Calculated properties

formula, system, method, remark, stable charge with the Fermi level at the VBM of SnO [e], stable charge with the Fermi level at the CBM of SnO [e]
oxygen vacancy (V_O) close to the interface of SnO(001) with amorphous Al₂O₃, "at a depth of 4.9 Å in amorphous Al₂O₃ from interface 2, 3-fold coordinated by Al", HSE06+D3(BJ), one site in one model; shallow levels aren't counted; a lower structure may be missing, 2, 0.00